(010)-oriented Rh2S3 surface [Pbcn, No. 60], 11.9 Å thick film by HSE06 => theoretical E_g^dir 0.730 eV [experiment: bulk Rh2S3 (orthorhombic, Pbcn): band gap 0.8 eV (thermal gap)]
O2Pb [Pnnm, No. 58] by r2SCAN (remark: doubtful: the gap is so narrow that the bands may be crossed or inverted) => theoretical E_g^dir 0.197 eV